Calculated properties

single interstitial Mo atom in a-Ta2O5, charge state +5, averaged over cells
functional: DD-PBE0 on r2SCAN geometries
remark: not checked against measurements; a learned potential made the glass; a saddle is unconfirmed; a lower path may be missing
barrier to migrate 10 Å from its lowest site: 4.04 eV

α-quartz SiO2 (P3221), Zr on Si's site next to interstitial H, charge -1, C1 symmetry, local vibrational mode: the highest of 4, mainly a stretch of Zr-H
functional: PBEsol at r2SCAN's lattice
harmonic wavenumber (72-site cell, one k-point): 1580 cm-1

the gas-phase dissociation CoCp(N2)⁻ → CoCp⁻ + N2
functional: ωB97M-V//ωB97X-D3(BJ)
remark: not checked against measurements; spin-contaminated; a structure keeps a stray imaginary mode
dissociation energy at 0 K: 0.58 eV

the reaction CC(O)CO* → CCO* + CO* on Mo(111)
functional: harmonic transition-state theory on r2SCAN+rVV10//rev-vdW-DF2
remark: the same calculation in rev-vdW-DF2 missed its lab check on barriers
log10 of the forward rate constant in s⁻¹ (200 °C): 7.2
log10 of the forward rate constant in s⁻¹ (300 °C): 8.3
log10 of the forward rate constant in s⁻¹ (400 °C): 9.1
log10 of the backward rate constant in s⁻¹ (300 °C, per site at unit coverages): 1.5

gas-phase reaction ReCp(CO)2(NCMe) → ReCp(CO)(NCMe) + CO, NCMe: acetonitrile
functional: a collision-limit estimate on PBE0-D3(BJ)
remark: not checked against measurements; a ground state's spin is unsure
log10 of an upper bound on the high-pressure rate constant in s⁻¹ (200 °C): -14.4
log10 of an upper bound on the high-pressure rate constant in s⁻¹ (300 °C): -8.7
log10 of an upper bound on the high-pressure rate constant in s⁻¹ (400 °C): -4.7

polar dissociation of an isolated GeF3 molecule to GeF2⁺ and F⁻ by electron impact
functional: CCSD(T)//ωB97X-D3(BJ)
remark: not checked against measurements
thermochemical threshold energy at 0 K: 11.11 eV

the reaction CH2* → CH* + H* on Ir(111) precovered with 5.8 I per nm², 1.03 nm² cell
functional: optB88-vdW//rev-vdW-DF2
remark: the same calculation in rev-vdW-DF2 missed its lab check on clean surfaces' barriers; the saddle is mainly another motion than the bond's breaking
reverse activation barrier from the separately adsorbed products: 0.75 eV

SiI3CH3* → CH3* + SiI3* on the Si-terminated C49-TiSi2(021) surface (a < c < b)
functional: harmonic transition-state theory on rev-vdW-DF2
remark: this method missed its lab check on barriers; a lower path, on which other bonds change too, may exist; only an estimate, as no saddle converged
log10 of the forward rate constant in s⁻¹ (200 °C): 7.3
log10 of the forward rate constant in s⁻¹ (300 °C): 8.4
log10 of the forward rate constant in s⁻¹ (400 °C): 9.1
log10 of the reaction probability per collision from the gas (300 °C): -4.2

low-density amorphous InGaZnO4 (5.24 g/cm³), nearest metal to an H on metal at interstitial H (charge -1)
functional: LAK ΔSCF on r2SCAN geometries
remark: not checked against measurements; a learned potential made the glass; without the cell's charged background, about 0.2 eV higher per unit of positive charge; some sites aren't minima in HSE06; some sites include a lasting rearrangement of the glass; most sites probably have a lower form
core-level Zn 2p binding-energy shift (relative to its element's mean in the defect-free film, mean over 12 sites where that is Zn): -0.13 eV
core-level Zn 2p binding-energy shift (relative to its element's mean in the defect-free film, lowest of 12 sites where that is Zn): -0.56 eV
core-level Zn 2p binding-energy shift (relative to its element's mean in the defect-free film, highest of 12 sites where that is Zn): 0.40 eV

the reaction cyclo[C(CHCH)CH(O)CHCHCHCH]* + O* → cyclo[C(CHC)CH(O)CHCHCHCH]* + OH* on Ru(10-11)
functional: harmonic transition-state theory on RPBE//rev-vdW-DF2
log10 of the forward rate constant in s⁻¹ (200 °C, per site at unit coverages): 0.4
log10 of the forward rate constant in s⁻¹ (300 °C, per site at unit coverages): 2.5
log10 of the forward rate constant in s⁻¹ (400 °C, per site at unit coverages): 4.0
log10 of the backward rate constant in s⁻¹ (300 °C, per site at unit coverages): 3.8

4H-SiC (P63mc) doped with phosphorus to 1.3×10²¹ cm⁻³ (2.78% of the silicon sites), neutral dopant in a periodic supercell, quasi-cubic site with 4 C neighbors, undoped r2SCAN lattice parameters, 3m site symmetry, without SOC
functional: r2SCAN meta-GGA
remark: not checked against measurements; another form is close in energy, and other methods may prefer it
Fermi level above the conduction band edge (undoped host with as many electrons in rigid bands): 0.378 eV
density of states at the Fermi level (undoped host with as many electrons in rigid bands): 7.7e+21 per eV per cm³

wurtzite-structure Al0.75Sc0.25N with 8.33% of its cation sites occupied by B, (0001) film, +2% epitaxial strain, one Al32Sc12B4N48 SQS supercell, single-domain state
functional: r2SCAN+rVV10
remark: not checked against measurements
piezoelectric constant e33: 2.86 C/m²
piezoelectric constant e31: -0.53 C/m²
piezoelectric constant e15: -0.12 C/m²
piezoelectric constant e31,f of a clamped film: -2.23 C/m²

amorphous In-Ga-Zn oxide (In:Ga:Zn = 1:2:1), O atom (bonded to 2 In and 1 Ga; 2.73 Å from the defect) at interstitial H (charge -1; as H on metal; nearest metals In at 1.8 Å, In at 2.6 Å, In at 3.2 Å, In at 3.4 Å and Ga at 3.4 Å)
functional: LAK on r2SCAN geometries
remark: such values missed their lab check; a learned potential made the glass; usually not the lowest form at this charge
quadrupole coupling C_Q of ¹⁷O: 4.35 MHz

4H-SiC (0001) surface with the remaining sites H-covered, reaction SiH2Cl2(g) → SiHCl2* + H* (dissociative adsorption) at two neighbouring top atoms (bare Si and bare Si), A = 0.98 nm² per surface cell
functional: HSE06-D3(BJ)//r2SCAN+rVV10
remark: not checked against measurements; its electronic state is in doubt
reaction energy (from the separated reactants to the product): -3.24 eV

α-Al2O3 (R-3c), Ca on Al's site next to interstitial H, charge +1, C1 symmetry, local vibrational mode: the 3rd highest of 3, a bend or wag of H across its bond to O
functional: r2SCAN meta-GGA
isotope shift of the harmonic wavenumber (¹⁸O in place of ¹⁶O at an O 0.99 Å from the defect's H): -4.5 cm-1

Si dangling bond (backed by two Si and one Ge) with added H near the interface of HfO2/SiO2 on Si0.5Ge0.5(001) strained to Si, 0.6 Å deep in Si0.5Ge0.5 from interface 4, the bottom (001) face of Si0.5Ge0.5 in contact with SiO2
functional: r2SCAN meta-GGA
remark: one site in one model; a lower structure may be missing; the same calculation in HSE06 missed its lab check
passivation reaction energy (negative if exothermic) exchanging atoms with H2 molecules (Fermi level at mid-gap of Si0.5Ge0.5): -0.86 eV

gaseous RuFCl, name: chlorofluororuthenium
functional: ωB97M-V without VV10//ωB97X-D3(BJ)
remark: not checked against measurements
mean static electronic polarizability: 7.10 Å³

one Ru atom on substrate-free monolayer 1H-MoS2 with a Mo-centred vacancy including three of its first-shell S atoms (cut from the top face), adsorbed state for incidence from below
functional: r2SCAN+rVV10
Bader charge of Ru: 0.19 e
Hirshfeld moment of Ru: 0.17 μB
net spin moment: 0 μB
shortest Ru-S distance: 2.20 Å
shortest Ru-Mo distance: 2.56 Å

gas-phase dissociative ionization e⁻ + InH2(tBu) → InH2⁺ + tBu + 2 e⁻
functional: r2SCAN-D4//ωB97X-D3(BJ)
remark: not checked against measurements
thermochemical threshold energy at 0 K: 8.68 eV

adsorbed tungsten cluster of 4 atoms on clean distorted cubic TaN(100), non-reacted adsorption configuration
functional: r2SCAN+rVV10
remark: this method missed its lab check; rests on an intact structure that is metastable against reacting with the surface; the program warned about an electronic state; the slab's magnetism may be an artefact; a soft, vacancy-free slab, unlike the real crystal
energy of the heaped or upright form less the flat-lying form: 1.81 eV

the aqueous equilibrium [Ga(H2O)6]³⁺ + C2H3N ⇌ [Ga(C2H3N)(H2O)5]³⁺ + H2O, ligand, in any protonation state: acetonitrile
functional: LC-ωPBE-D3(BJ)/SMD//B3LYP-D4 with no outer waters
remark: the same calculation in ωB97M-V/SMD missed its lab check; the method's mean absolute error on like measurements is 8.8 log units
log10 of the binding constant at 25 °C: -1.6

isolated Pd⁰–Ir⁰ atom pair, lowest electronic state found, unrestricted calculation
functional: scalar-relativistic LDA
remark: unlike r2SCAN's
net number of unpaired spins (0.7 Å apart): 1

amorphous WO3 with 4.1 OH per nm² (a model of tungsten's native oxide), reaction O-H* + Hf(OtBu)4 → O-Hf(OtBu)3* + tBuOH (Hf(OtBu)4 = tetrakis(tert-butoxo)hafnium), 1.46 nm² cell
functional: r2SCAN+rVV10
remark: not checked against measurements; one patch of a glass that a learned potential made
reaction energy (from the separated reactants to the adsorbed products): -2.09 eV
reaction energy (from the separated reactants to the separated products): -0.81 eV
desorption energy of the gaseous product: 1.29 eV

Cu2O(100) with 5.6 bridging OH/nm² (model of native copper oxide), reaction O-H* + MoCl5 → O-MoCl4* + HCl at a full inhibitor layer of aniline (bound by aniline + OH* → C6H6N* + H2O; 4.2 per nm²), less one molecule per cell,, 1.43 nm² periodic slab, gas held at 10 Pa
functional: transition-state theory on r2SCAN+rVV10
remark: not checked against measurements; an unconfirmed saddle; the adsorbed precursor is ionized, so this holds only at about one per cell; with estimated vibrations
Arrhenius activation energy of the reaction from the adsorbed state (400 °C): 1.03 eV
log10 of the prefactor of the reaction from the adsorbed state in s⁻¹ (400 °C): 11.7
log10 of the rate constant of the reaction from the adsorbed state in s⁻¹ (400 °C): 3.9